DFT results

| Crystal | Space group | System | Theory | Remark | m_e* [m_e] |
|---|---|---|---|---|---|
| SrBi2S4 | R-3m, no. 166 | - | LDA | - | 0.23 |
| ordered Ga0.125Al0.875P0.25As0.75 | Pm, no. 6 | ε_biax = +2% in the (100) plane | LDA | - | 0.19 |
| Cd2InSbO6 | R3 | - | r2SCAN | - | 0.19 |
| C16H12N2O8PtS4 | P-1 | at 2 GPa | r2SCAN+D3(BJ) | - | 1.16 |
| Ca2Hf2S3O3 | Fmm2, no. 42 | - | PBEsol | - | 0.43 |
| Li10SiP2Se12 | P42mc, no. 105 | uniaxial [100] strain of +1% | r2SCAN+D3(BJ) | - | 0.46 |
| Pb2CdZnSe4 | Pm | - | r2SCAN | - | 0.50 |
| C8H32N4O16P4 | I-4, no. 82 | under 2 GPa pressure | rVV10 | - | 1.10 |
| ordered Cd0.75Mg0.25S0.5Te0.5 | Pmm2, no. 25 | ε_biax = +1.6% in the (100) plane | PBEsol | - | 0.10 |
| BaCaPb | P4/nmm | - | HISS | - | 0.20 |
| LaTaN2O | Fmmm | - | PBEsol | - | 0.34 |
| SeO3 (selenium(VI) oxide) | Cmcm, no. 63 | under 4 GPa pressure | LDA | doubtful: it relaxed to a cell whose proportions differ from the given one's by over 8% | 0.45 |